DFT results

## CsPo [Fm-3m]
PBEsol results
electronic density of states near the Fermi level (within about 0.2 eV): 3.232 states/eV per atom
Fermi velocity averaged over the Fermi surface: 1.662 10⁵ m/s
total energy with respect to the Pbam structure: 501.5 meV atom⁻¹

## FeRh2Ga3 [P4/mmm, tetragonal], constrained to the FeRh2Al3 lattice
r2SCAN results
electronic density of states near the Fermi level (within about 0.2 eV): 0.289 states/eV per atom
Hill shear modulus: 107.7 GPa
VRH Young's modulus: 279.9 GPa
C11: 363.2 GPa
C12: 166.3 GPa
C13: 168.9 GPa

## La2TaPt4Si3 [P-4m2, tetragonal]
optB88-vdW results
electronic density of states near the Fermi level (within about 0.2 eV): 0.610 states/eV per atom

## Sb5Te2 [I4/mmm, tetragonal]
rev-vdW-DF2 results
electronic density of states near the Fermi level (within about 0.2 eV): 0.550 states/eV per atom

## SnPdTe3Se [P3m1, trigonal], ε_biax = -0.75% in the (0001) plane
vdW-DF2 results
electronic density of states near the Fermi level (within about 0.2 eV): 0.444 states/eV per atom

## Lu2RhCuGe4 [Amm2], -3% uniaxial strain along [010]
r2SCAN results
electronic density of states near the Fermi level (within about 0.2 eV): 0.271 states/eV per atom
strain energy Es: 4.366 meV atom⁻¹
uniaxial stress σ (positive in tension): -2.401 GPa

## Sc2AsTe [P63/mmc]
HSE06 results
electronic density of states near the Fermi level (within about 0.2 eV): 0.433 states/eV per atom

## Ti2PtSe6 [C2/m, monoclinic], under 6 GPa
vdW-DF-C09 results
electronic density of states near the Fermi level (within about 0.2 eV): 0.286 states/eV per atom

## PtNi2In [I-4m2, tetragonal]
r2SCAN results
electronic density of states near the Fermi level (within about 0.2 eV): 1.247 states/eV per atom
Fermi velocity averaged over the Fermi surface: 2.421 10⁵ m/s

## W4IrPt3 [Fmm2, orthorhombic], [010] axis strained uniaxially by -0.8%
BEEF-vdW results
electronic density of states near the Fermi level (within about 0.2 eV): 0.563 states/eV per atom

## Ba2PtNi3 [R-3m, rhombohedral]
SG4 results
electronic density of states near the Fermi level (within about 0.2 eV): 0.499 states/eV per atom

## Si2Ge [P63/mmc]
r2SCAN results
electronic density of states near the Fermi level (within about 0.2 eV): 0.438 states/eV per atom

## LaScP2 [R-3m]
HSE06 results
electronic density of states near the Fermi level (within about 0.2 eV): 0.059 states/eV per atom

## Hf3C2 [P-3m1, trigonal]
HSEsol+SOC results
electronic density of states near the Fermi level (within about 0.2 eV): 0.455 states/eV per atom

## Pb2Si7C [R3m, rhombohedral]
revTPSS results
electronic density of states near the Fermi level (within about 0.2 eV): 0.137 states/eV per atom

## Ba3Zn2Pb2Ge2 [Cm, monoclinic]
PBEsol results
electronic density of states near the Fermi level (within about 0.2 eV): 0.254 states/eV per atom
Hill shear modulus: 26.57 GPa
VRH Young's modulus: 65.25 GPa
Poisson's ratio (Voigt–Reuss–Hill average): 0.228
longitudinal wave velocity of the polycrystalline aggregate: 3.333 km s⁻¹
polycrystalline shear wave velocity: 1.979 km s⁻¹